With HSE06 on r²SCAN geometries, we obtain for the (0001) I2 intrinsic stacking fault in beryllium oxide BeO [P6₃mc, No. 186] (3% compressive strain normal to the plane, including the work done against the constant normal stress) (remark: not checked against measurements) a fault energy of 116 mJ/m². With PBEsol on r²SCAN geometries, we obtain for the intrinsic stacking fault on (111) in CdSe [F-43m] a fault energy of 3.3 mJ/m². With HSE06 on r²SCAN geometries, we obtain for the (0001) I2 intrinsic stacking fault in zinc oxide ZnO [P6₃mc, No. 186] (n = 2×10²⁰ cm⁻³) (remark: not checked against measurements) a fault energy of 79.0 mJ/m². Calculations on the intrinsic stacking fault on (111) in a random fcc Au0.917Ni0.083 alloy (without segregation) with DFT (r2SCAN) (remark: this method missed its lab check; a lower, probably false magnetic state was set aside) yield a fault energy of 48.5 mJ/m².